Relaxed structures from a DFT study of NH3 adsorbed on Ir(211) precovered with 1.8 CH2CHCH2 per nm²

They can include metastable forms and reference structures, such as a clean host or a free molecule. Learned potentials proposed many of the starting structures, and made any amorphous part.

A slab (C6H13Ir72N), relaxed in rev-vdW-DF2 with the first 36 atoms held:
92
Lattice="10.5678 0 0 -2.1136 10.3543 0 0 0 25" pbc="T T F"
Ir 9.511 0.863 6
Ir 7.397 2.589 6
Ir 5.284 4.314 6
Ir 3.17 6.04 6
Ir 1.057 7.766 6
Ir -1.057 9.492 6
Ir 3.523 0 6.788
Ir 1.409 1.726 6.788
Ir -0.705 3.451 6.788
Ir 7.75 5.177 6.788
Ir 5.636 6.903 6.788
Ir 3.523 8.629 6.788
Ir 5.988 0.863 7.575
Ir 3.875 2.589 7.575
Ir 1.761 4.314 7.575
Ir -0.352 6.04 7.575
Ir 8.102 7.766 7.575
Ir 5.988 9.492 7.575
Ir 0 0 8.363
Ir 8.454 1.726 8.363
Ir 6.341 3.451 8.363
Ir 4.227 5.177 8.363
Ir 2.114 6.903 8.363
Ir 0 8.629 8.363
Ir 2.466 0.863 9.151
Ir 0.352 2.589 9.151
Ir 8.806 4.314 9.151
Ir 6.693 6.04 9.151
Ir 4.579 7.766 9.151
Ir 2.466 9.492 9.151
Ir 7.045 0 9.938
Ir 4.932 1.726 9.938
Ir 2.818 3.451 9.938
Ir 0.705 5.177 9.938
Ir -1.409 6.903 9.938
Ir 7.045 8.629 9.938
Ir 9.491 0.848 10.72
Ir 7.386 2.566 10.72
Ir 5.268 4.295 10.717
Ir 3.15 6.02 10.714
Ir 1.041 7.742 10.714
Ir -1.073 9.472 10.717
Ir 1.396 1.712 11.457
Ir 9.848 3.433 11.464
Ir 7.739 5.162 11.457
Ir 5.616 6.883 11.458
Ir 3.511 8.614 11.459
Ir 1.393 10.331 11.458
Ir 5.98 0.885 12.291
Ir 3.888 2.602 12.273
Ir 1.762 4.331 12.295
Ir -0.337 6.045 12.294
Ir 8.112 7.781 12.273
Ir 6.011 9.488 12.291
Ir 0.016 0.017 13.122
Ir 6.353 3.471 13.123
Ir 4.228 5.185 13.131
Ir 2.119 6.909 13.132
Ir 0.007 8.631 13.131
Ir 8.465 1.739 13.155
Ir 2.465 0.841 13.77
Ir 0.352 2.568 13.781
Ir 8.785 4.31 13.781
Ir 6.671 6.035 13.771
Ir 4.551 7.743 13.771
Ir 2.449 9.46 13.771
Ir 2.772 3.354 14.539
Ir 0.664 5.127 14.545
Ir 9.072 6.84 14.538
Ir 4.864 10.272 14.489
Ir 4.931 1.68 14.579
Ir 7.002 8.62 14.579
H 5.716 3.603 16.33
H -1.841 9.792 16.316
C 4.837 2.955 16.412
C 8.275 8.798 16.403
C 3.528 3.631 16.484
C -1.361 7.657 16.473
C 5.035 1.575 16.725
H 3.616 4.71 16.687
N 0.583 5.076 16.687
H -0.321 7.973 16.658
C 6.886 8.71 16.725
H -0.204 4.481 16.966
H 4.202 0.992 17.131
H 6.023 1.259 17.071
H 1.444 4.684 17.078
H 0.432 6.011 17.076
H 6.488 7.775 17.135
H 6.375 9.612 17.07
H 2.833 3.127 17.18
H 8.874 6.876 17.178

A slab (C6H13Ir72N), relaxed in rev-vdW-DF2 with the first 36 atoms held:
92
Lattice="10.5678 0 0 -2.1136 10.3543 0 0 0 25" pbc="T T F"
Ir 9.511 0.863 6
Ir 7.397 2.589 6
Ir 5.284 4.314 6
Ir 3.17 6.04 6
Ir 1.057 7.766 6
Ir -1.057 9.492 6
Ir 3.523 0 6.788
Ir 1.409 1.726 6.788
Ir -0.705 3.451 6.788
Ir 7.75 5.177 6.788
Ir 5.636 6.903 6.788
Ir 3.523 8.629 6.788
Ir 5.988 0.863 7.575
Ir 3.875 2.589 7.575
Ir 1.761 4.314 7.575
Ir -0.352 6.04 7.575
Ir 8.102 7.766 7.575
Ir 5.988 9.492 7.575
Ir 0 0 8.363
Ir 8.454 1.726 8.363
Ir 6.341 3.451 8.363
Ir 4.227 5.177 8.363
Ir 2.114 6.903 8.363
Ir 0 8.629 8.363
Ir 2.466 0.863 9.151
Ir 0.352 2.589 9.151
Ir 8.806 4.314 9.151
Ir 6.693 6.04 9.151
Ir 4.579 7.766 9.151
Ir 2.466 9.492 9.151
Ir 7.045 0 9.938
Ir 4.932 1.726 9.938
Ir 2.818 3.451 9.938
Ir 0.705 5.177 9.938
Ir -1.409 6.903 9.938
Ir 7.045 8.629 9.938
Ir 9.491 0.848 10.72
Ir 7.387 2.566 10.72
Ir 5.268 4.295 10.717
Ir 3.15 6.02 10.714
Ir 1.041 7.742 10.714
Ir -1.073 9.472 10.717
Ir 1.396 1.712 11.457
Ir 9.848 3.433 11.463
Ir 7.739 5.162 11.457
Ir 5.616 6.883 11.458
Ir 3.511 8.614 11.459
Ir 1.393 10.33 11.458
Ir 5.981 0.884 12.291
Ir 3.888 2.602 12.273
Ir 1.763 4.33 12.294
Ir -0.337 6.044 12.294
Ir 8.112 7.782 12.273
Ir 6.011 9.488 12.291
Ir 0.017 0.016 13.123
Ir 6.353 3.471 13.122
Ir 4.228 5.185 13.131
Ir 2.118 6.909 13.132
Ir 0.007 8.631 13.131
Ir 8.465 1.739 13.155
Ir 2.465 0.84 13.771
Ir 0.352 2.567 13.781
Ir 8.786 4.31 13.781
Ir 6.671 6.035 13.77
Ir 4.551 7.743 13.771
Ir 2.449 9.459 13.771
Ir 2.774 3.354 14.538
Ir 0.663 5.128 14.545
Ir 9.072 6.838 14.538
Ir 4.864 10.272 14.489
Ir 4.931 1.682 14.579
Ir 7.002 8.62 14.579
H 5.735 3.599 16.325
H -1.825 9.772 16.319
C 4.849 2.96 16.407
C 8.277 8.784 16.407
C 3.546 3.648 16.474
C -1.373 7.632 16.484
C 5.035 1.58 16.726
H 3.648 4.73 16.66
N 0.618 5.036 16.686
H -0.332 7.93 16.688
C 6.886 8.714 16.724
H 0.169 4.156 16.962
H 4.195 1.005 17.132
H 6.019 1.256 17.074
H 1.563 5.053 17.08
H 0.078 5.813 17.077
H 6.476 7.786 17.137
H 6.386 9.624 17.067
H 2.845 3.166 17.177
H 8.834 6.853 17.179

A slab (C6H13Ir72N), relaxed in rev-vdW-DF2 with the first 36 atoms held:
92
Lattice="10.5678 0 0 -2.1136 10.3543 0 0 0 25" pbc="T T F"
Ir 9.511 0.863 6
Ir 7.397 2.589 6
Ir 5.284 4.314 6
Ir 3.17 6.04 6
Ir 1.057 7.766 6
Ir -1.057 9.492 6
Ir 3.523 0 6.788
Ir 1.409 1.726 6.788
Ir -0.705 3.451 6.788
Ir 7.75 5.177 6.788
Ir 5.636 6.903 6.788
Ir 3.523 8.629 6.788
Ir 5.988 0.863 7.575
Ir 3.875 2.589 7.575
Ir 1.761 4.314 7.575
Ir -0.352 6.04 7.575
Ir 8.102 7.766 7.575
Ir 5.988 9.492 7.575
Ir 0 0 8.363
Ir 8.454 1.726 8.363
Ir 6.341 3.451 8.363
Ir 4.227 5.177 8.363
Ir 2.114 6.903 8.363
Ir 0 8.629 8.363
Ir 2.466 0.863 9.151
Ir 0.352 2.589 9.151
Ir 8.806 4.314 9.151
Ir 6.693 6.04 9.151
Ir 4.579 7.766 9.151
Ir 2.466 9.492 9.151
Ir 7.045 0 9.938
Ir 4.932 1.726 9.938
Ir 2.818 3.451 9.938
Ir 0.705 5.177 9.938
Ir -1.409 6.903 9.938
Ir 7.045 8.629 9.938
Ir 9.493 0.845 10.717
Ir 7.387 2.565 10.718
Ir 5.271 4.292 10.716
Ir 3.154 6.017 10.708
Ir 1.039 7.743 10.711
Ir -1.073 9.472 10.719
Ir 1.396 1.708 11.46
Ir 9.851 3.43 11.456
Ir 7.739 5.159 11.46
Ir 5.62 6.879 11.459
Ir 3.508 8.609 11.459
Ir 1.395 10.329 11.461
Ir 5.98 0.882 12.284
Ir 3.89 2.595 12.273
Ir 1.773 4.328 12.282
Ir -0.344 6.054 12.294
Ir 8.107 7.784 12.281
Ir 6.01 9.491 12.282
Ir 0.01 0.016 13.12
Ir 6.356 3.458 13.117
Ir 4.236 5.178 13.133
Ir 2.127 6.908 13.094
Ir 0.004 8.637 13.139
Ir 8.467 1.742 13.151
Ir 2.462 0.842 13.773
Ir 0.356 2.587 13.784
Ir 8.81 4.3 13.78
Ir 6.675 6.015 13.766
Ir 4.571 7.744 13.78
Ir 2.459 9.454 13.773
Ir 2.781 3.357 14.542
Ir 9.083 6.821 14.543
Ir 4.879 10.273 14.487
Ir 4.924 1.669 14.575
Ir 0.679 5.14 14.555
Ir 6.984 8.613 14.582
H 2.371 6.479 16.032
N 1.48 6.05 16.319
C 4.876 2.884 16.424
H 5.796 3.477 16.389
H 8.259 10.152 16.416
C 3.607 3.636 16.462
C -1.393 7.516 16.527
C 7.456 9.412 16.506
H 3.777 4.708 16.641
C 7.803 8.031 16.634
H -0.626 8.306 16.611
C 4.98 1.49 16.72
H 0.865 6.795 16.659
H 6.563 9.77 17.025
H 4.1 0.952 17.088
H 5.936 1.106 17.083
H 1.657 5.379 17.071
H 7.06 7.345 17.051
H 2.867 3.214 17.165
H -1.2 6.661 17.192

A slab (C6H13Ir72N), relaxed in rev-vdW-DF2 with the first 36 atoms held:
92
Lattice="10.5678 0 0 -2.1136 10.3543 0 0 0 25" pbc="T T F"
Ir 9.511 0.863 6
Ir 7.397 2.589 6
Ir 5.284 4.314 6
Ir 3.17 6.04 6
Ir 1.057 7.766 6
Ir -1.057 9.492 6
Ir 3.523 0 6.788
Ir 1.409 1.726 6.788
Ir -0.705 3.451 6.788
Ir 7.75 5.177 6.788
Ir 5.636 6.903 6.788
Ir 3.523 8.629 6.788
Ir 5.988 0.863 7.575
Ir 3.875 2.589 7.575
Ir 1.761 4.314 7.575
Ir -0.352 6.04 7.575
Ir 8.102 7.766 7.575
Ir 5.988 9.492 7.575
Ir 0 0 8.363
Ir 8.454 1.726 8.363
Ir 6.341 3.451 8.363
Ir 4.227 5.177 8.363
Ir 2.114 6.903 8.363
Ir 0 8.629 8.363
Ir 2.466 0.863 9.151
Ir 0.352 2.589 9.151
Ir 8.806 4.314 9.151
Ir 6.693 6.04 9.151
Ir 4.579 7.766 9.151
Ir 2.466 9.492 9.151
Ir 7.045 0 9.938
Ir 4.932 1.726 9.938
Ir 2.818 3.451 9.938
Ir 0.705 5.177 9.938
Ir -1.409 6.903 9.938
Ir 7.045 8.629 9.938
Ir 9.493 0.845 10.717
Ir 7.387 2.565 10.718
Ir 5.271 4.292 10.716
Ir 3.154 6.017 10.708
Ir 1.039 7.743 10.711
Ir -1.073 9.472 10.719
Ir 1.396 1.708 11.46
Ir 9.851 3.43 11.456
Ir 7.739 5.159 11.46
Ir 5.62 6.879 11.459
Ir 3.508 8.61 11.459
Ir 1.395 10.329 11.461
Ir 5.98 0.882 12.284
Ir 3.89 2.595 12.273
Ir 1.772 4.329 12.283
Ir -0.343 6.054 12.295
Ir 8.107 7.784 12.28
Ir 6.01 9.491 12.282
Ir 0.01 0.017 13.12
Ir 6.356 3.458 13.116
Ir 4.236 5.179 13.131
Ir 2.127 6.908 13.097
Ir 0.004 8.637 13.14
Ir 8.467 1.741 13.151
Ir 2.462 0.843 13.773
Ir 0.356 2.586 13.784
Ir 8.809 4.299 13.78
Ir 6.675 6.015 13.766
Ir 4.572 7.745 13.78
Ir 2.459 9.454 13.773
Ir 2.783 3.358 14.541
Ir 9.081 6.82 14.543
Ir 4.879 10.273 14.487
Ir 4.923 1.67 14.575
Ir 0.68 5.14 14.555
Ir 6.987 8.614 14.582
H 2.271 6.577 16.042
N 1.453 6.027 16.343
C 4.889 2.882 16.421
H 5.821 3.458 16.392
C 3.632 3.657 16.448
H 8.279 10.148 16.411
C -1.421 7.497 16.534
C 7.462 9.423 16.503
H 3.822 4.731 16.599
C 7.783 8.037 16.636
H -0.641 8.27 16.636
C 4.963 1.488 16.721
H 0.777 6.666 16.769
H 1.754 5.333 17.032
H 6.573 9.8 17.015
H 4.07 0.968 17.083
H 5.909 1.083 17.09
H 7.026 7.366 17.053
H 2.892 3.262 17.167
H -1.254 6.631 17.194

A slab (C6H13Ir72N), relaxed in rev-vdW-DF2 with the first 36 atoms held:
92
Lattice="10.5678 0 0 -2.1136 10.3543 0 0 0 25" pbc="T T F"
Ir 9.511 0.863 6
Ir 7.397 2.589 6
Ir 5.284 4.314 6
Ir 3.17 6.04 6
Ir 1.057 7.766 6
Ir -1.057 9.492 6
Ir 3.523 0 6.788
Ir 1.409 1.726 6.788
Ir -0.705 3.451 6.788
Ir 7.75 5.177 6.788
Ir 5.636 6.903 6.788
Ir 3.523 8.629 6.788
Ir 5.988 0.863 7.575
Ir 3.875 2.589 7.575
Ir 1.761 4.314 7.575
Ir -0.352 6.04 7.575
Ir 8.102 7.766 7.575
Ir 5.988 9.492 7.575
Ir 0 0 8.363
Ir 8.454 1.726 8.363
Ir 6.341 3.451 8.363
Ir 4.227 5.177 8.363
Ir 2.114 6.903 8.363
Ir 0 8.629 8.363
Ir 2.466 0.863 9.151
Ir 0.352 2.589 9.151
Ir 8.806 4.314 9.151
Ir 6.693 6.04 9.151
Ir 4.579 7.766 9.151
Ir 2.466 9.492 9.151
Ir 7.045 0 9.938
Ir 4.932 1.726 9.938
Ir 2.818 3.451 9.938
Ir 0.705 5.177 9.938
Ir -1.409 6.903 9.938
Ir 7.045 8.629 9.938
Ir 9.494 0.842 10.717
Ir 7.38 2.566 10.719
Ir 5.27 4.29 10.715
Ir 3.155 6.019 10.71
Ir 1.037 7.749 10.713
Ir -1.067 9.47 10.718
Ir 1.398 1.708 11.459
Ir 9.845 3.425 11.456
Ir 7.738 5.162 11.458
Ir 5.622 6.877 11.459
Ir 3.507 8.612 11.461
Ir 1.4 10.333 11.463
Ir 5.986 0.885 12.312
Ir 3.887 2.592 12.274
Ir 1.77 4.33 12.278
Ir -0.343 6.048 12.271
Ir 8.087 7.792 12.281
Ir 5.998 9.505 12.275
Ir 0.012 0.016 13.117
Ir 8.46 1.731 13.129
Ir 6.353 3.459 13.121
Ir 4.236 5.179 13.129
Ir 2.125 6.908 13.096
Ir 0.007 8.639 13.162
Ir 2.446 0.841 13.77
Ir 0.352 2.596 13.781
Ir 8.807 4.297 13.777
Ir 6.679 6.005 13.77
Ir 4.579 7.739 13.777
Ir 2.467 9.454 13.784
Ir 2.77 3.371 14.534
Ir 9.099 6.811 14.485
Ir 4.894 10.246 14.542
Ir 4.884 1.674 14.587
Ir 0.659 5.153 14.553
Ir 7.05 8.581 14.576
H 2.329 6.513 16.069
H 10.006 0.131 16.323
N 1.404 6.132 16.312
C 3.595 3.728 16.432
C 7.001 9.855 16.403
C 7.815 0.189 16.462
C 4.763 2.822 16.477
H 3.882 4.787 16.521
H 0.79 6.918 16.547
H 7.889 1.27 16.648
H 5.753 3.281 16.578
C 4.621 1.422 16.711
C 7.169 8.473 16.721
H 3.625 1.028 16.939
H 1.492 5.505 17.117
H 6.323 7.91 17.13
H 8.149 8.131 17.064
H 4.989 10.056 17.149
H 5.443 0.875 17.168
H 2.805 3.456 17.154
